Calculated properties

| crystal | case | theory | remark | result |
|---|---|---|---|---|
| (101) face of alpha-cristobalite SiO2 carrying 4.9 hydroxyls per square nanometre as single silanols | surface O atom (bonded to Si, and to Hf of the adsorbate; 0.3 Å below the adsorbate-free surface's top heavy atom) beside the adsorbed product of the step O-H* + Hf(MeCp)2Me(OMe) → O-Hf(MeCp)Me(OMe)* + MeCpH, coverage 0.61 per nm² | PBEsol ΔSCF on r2SCAN+rVV10 geometries | its lab check passed, but had no case like this; the product may have lower forms | O 1s XPS binding energy referred to the vacuum level of the surface before adsorption and calibrated to a single measured peak 536.69 eV; O 1s chemical shift referenced to the substrate's own O 1s line -1.25 eV |
| pristine (0001) facet of α-phase Al2O3 | surface O atom (bonded to Al, and to Si of the adsorbate; 2.1 Å above the adsorbate-free surface's top heavy atom) beside reacted SiI4 (split into I3Si (on Al and O) and I (on Al)), coverage 0.73 per nm² | PBEsol ΔSCF on r2SCAN+rVV10 geometries | its lab check passed, but had no case like this; other products may be lower | O 1s XPS binding energy referred to the vacuum level of the surface before adsorption and calibrated to a single measured peak 536.48 eV; O 1s chemical shift referenced to the substrate's own O 1s line 1.02 eV |
| hydroxylated monoclinic HfO2(-111) surface (2.3 terminal OH/nm², 2.3 bridging OH/nm²) | surface O atom (bonded to Hf, and to Hf of the adsorbate; 0.3 Å above the adsorbate-free surface's top heavy atom) beside the adsorbed product of the step O-H* + O-Hf(NEt2)3* → (O)2Hf(NEt2)2* + HNEt2 (earlier: Hf(NEt2)4 binds at O-H and loses NEt2 as HNEt2), coverage 0.76 per nm² | r2SCAN ΔSCF on r2SCAN+rVV10 geometries | its lab check passed, but had no case like this; the product may have lower forms | O 1s XPS binding energy referred to the vacuum level of the surface before adsorption and calibrated to a single measured peak 534.04 eV; O 1s chemical shift referenced to the substrate's own O 1s line -1.16 eV; O 1s initial-state shift vs. the substrate line -1.19 eV; final-state relaxation term in BE(O 1s) − BE(substrate O 1s) 0.03 eV |